Calculated properties

Ba₅Nb₂O₁₀ [#36], H in an interstitial position (Hᵢ)
functional: the study of a defect in HSE06 (with r²SCAN's lattice and size correction)
defect's acceptor level by HSE06, above the valence-band top: 3.38 eV
defect's deepest level by HSE06, from the nearer band edge: 1.04 eV
interstitial hydrogen's donor level below the conduction-band bottom, by HSE06: 1.04 eV
formation energy of interstitial H⁺ at the valence-band top, from H2 gas, by HSE06: -2.57 eV

Y₆NbO₁₂ [#148]
functional: r2SCAN
volume: 13.5 Å³/atom

LiMnAsO4 [Pnma]
functional: r²SCAN+U
shear modulus: 41 GPa
Young's modulus: 106 GPa

TbNb₂N₄ [#63]
functional: r2SCAN
volume: 11.8 Å³/atom

Ni2GeO4 [Fd-3m]
functional: r2SCAN
volume: 9.9 Å³/atom

(1-10)-oriented BaCa₂Au₄ surface [#2]
functional: RPBE
remark: relaxed again to a volume 8% larger than its try's
adsorption energy of H by RPBE: 0.00 eV

Th2Ge [I4/mcm]
functional: r²SCAN+rVV10, harmonic
lowest optical phonon at Γ (negative if imaginary) by r2SCAN: 51 cm⁻¹
highest phonon at Γ without the LO shift by r2SCAN: 173 cm⁻¹
lowest phonon among the waves that double the cell (negative if imaginary) by r2SCAN: 56 cm⁻¹
most imaginary phonon (negative, or 0 if there is none) by r2SCAN: 0 cm⁻¹
top of the phonon spectrum by r2SCAN: 174 cm⁻¹
mean phonon frequency by r2SCAN: 107 cm⁻¹

(10-11)-oriented La₂Rh₂Zn₁₅ surface [#166]
functional: r2SCAN
adsorption energy of whole H2 in r2SCAN: -0.12 eV

K₂HfTe₃ [#11]
functional: r²SCAN+rVV10
volume: 34.3 Å³/atom

Fe₁₇Ti₁₁O₄₂ [#1]
functional: r²SCAN+U
volume: 10.5 Å³/atom

Ca₅Ge₂Bi [#140]
functional: r²SCAN+rVV10
remark: the magnetic order is undecided
largest atomic moment: 0.06 μB
magnetisation: 0.05 T
size of the spin polarisation at Fermi level: 31 %

Cd₂SnSiAs₄ [#82], Ag substitutional on Cd (Ag_Cd)
functional: the study of a defect (r²SCAN+rVV10, along one configuration coordinate)
width of the defect's emission band at half its height, at 300 K: 0.14 eV